Calculated properties

rev-vdW-DF2 predicts that CCHCHC(C)C adsorbed on Ru(10-15) has a sum of net atomic Bader charges over the adsorbate of -1.63 e, a work function shift on adsorption at 1 adsorbate per 1.35 nm² of -0.17 eV and a maximum harmonic vibrational wavenumber of the adsorbate of 3032 1/cm.
ωB97M-V//ωB97X-D3(BJ) predicts that the gas-phase dissociation NbCl4(NHMe)⁺ → NbCl4 + NHMe⁺ (rearranged) (remark: not checked against measurements; the ion is at best metastable) has a ΔE_diss(0 K) of -0.37 eV.
scalar-relativistic LDA gives an isolated pair of neutral In and Hf atoms (lowest electronic state found, spin-unrestricted) (remark: unlike r2SCAN's) an excess of α over β electrons at an interatomic distance of 1.6 Å of 1.
ωB97M-V/SMD//B3LYP-D4 predicts that the SiH2(OH)-GeH3 cluster model of SiGe at the first transition state of silicon–germanium bond scission by HF2⁻ in water (3 further explicit waters, etchant at 1 mol/L, associative path; at this point: Si-F forms and 2 H transfers) has a Si-Ge Wiberg bond order (bond to the leaving group) of 0.95, an intrinsic atomic orbital (IAO) charge on the Si center of 0.90 e, an IAO atomic charge on the departing Ge atom of 0.17 e and a Wiberg bond order (WBO) of the forming silicon–fluorine bond of 0.14.
PBEsol on rescaled r2SCAN geometries (VASP) predicts that Ge solute atom at an Al lattice site, coherent TB on (111), in cubic aluminum (space group Fm-3m) (relative to its site in the bulk) (remark: not checked against measurements) has an E_seg (hexagonal stacking, 0.0 Å from the fault midplane) of -0.054 eV and an E_site at d = 2.3 Å from the fault center (cubic layer) of -0.011 eV.
detailed balance with unit sticking on optB88-vdW//rev-vdW-DF2 gives CH3 adsorbed on Al-terminated θ-CuAl2(001) (remark: the same calculation in rev-vdW-DF2 missed its lab check on binding energies) a log10 of the desorption rate constant in s⁻¹ at 200 °C of -7.8, a log10 of the desorption rate constant in s⁻¹ at 300 °C of -3.8 and a log10 of the desorption rate constant in s⁻¹ at 400 °C of -1.0.
transition-state theory on optB88-vdW//r2SCAN+rVV10 predicts that HfCl4 adsorbed on a full inhibitor layer of acetylacetone (enol) (bound by Hacac → C5H7O2* + ½ H2; 3.3 per nm²) on clean (110) facet of Mo (1.54 nm² cell) (remark: not checked against measurements; with estimated vibrations) has an Arrhenius parameter E_a of molecular desorption at 250 °C of 0.48 eV, a log10 of the rate coefficient for molecular desorption in s⁻¹ at 150 °C of 10.7, a log10 of the rate coefficient for molecular desorption in s⁻¹ at 250 °C of 11.8 and a log10 of the rate coefficient for molecular desorption in s⁻¹ at 350 °C of 12.5.
PBEsol gives the Σ19 [-111](532) symmetric tilt boundary in CsCl-type RuAl (remark: not checked against measurements; may depend on the cell's size) an interfacial work of separation of 4.24 J m-2.
transition-state theory with Eckart tunneling on PBE0-D3(BJ)//ωB97X-D3(BJ) gives the gas-phase abstraction Ir(EtCp)(cod) + CH3 → Ir(cyclo[C(CH2CH2)CHCHCHCH])(cod) + CH4 (cod: 1,5-cyclooctadiene) (remark: not checked against measurements) a log10(k_∞/cm³ molecule⁻¹ s⁻¹) at 100 °C of -18.4, a log10(k_∞/cm³ molecule⁻¹ s⁻¹) at 200 °C of -17.5, a log10(k_∞/cm³ molecule⁻¹ s⁻¹) at 300 °C of -16.9 and a log10(k_∞/cm³ molecule⁻¹ s⁻¹) at 400 °C of -16.3.
rev-vdW-DF2 gives the reaction CH3N(CH)CH2* → CH3NCH2* + CH* on Al/Rh-terminated RhAl(110) a TS C···N distance (bond cleavage) of 2.17 Å, a magnitude of the imaginary vibrational wavenumber at the saddle point, slab kept rigid of 261 1/cm, a Q_ads^TS (Bader, net) of -1.12 e and a zero-point energy contribution to the forward activation barrier of -0.14 eV.
r2SCAN+rVV10 predicts that one Na adatom on free-standing graphene with a H-saturated four-atom hole (one C and its three neighbours removed), one H per each of 6 edge atoms (at the transition state for passing through) has a distance of the atom from the monolayer mid-plane of 0.07 Å, an electrons lost by Na according to Bader charge analysis of 0.88 e, a Hirshfeld-partitioned spin magnetization on Na of 0.01 μ_B, a total magnetization of 1 μ_B, a shortest Na–H interatomic distance of 1.98 Å and a shortest Na–C interatomic distance of 2.49 Å.
PBEsol + non-self-consistent spin-orbit coupling on rescaled r2SCAN geometries predicts that a free-standing 0.9 nm thick (110) film of W (space group Im-3m) (4 atomic layers, 300 K, current along [1-1-1]) (remark: not checked against measurements) has a ballistic-limit G/W of 14.7 G₀/nm, a ballistic electrical conductance divided by cross-section area of 1.27 ×10¹⁵ S/m², an area-normalized ballistic conductance relative to bulk of 1.46 and a conductivity ratio σ/σ_bulk assuming equal, constant relaxation times of 1.14.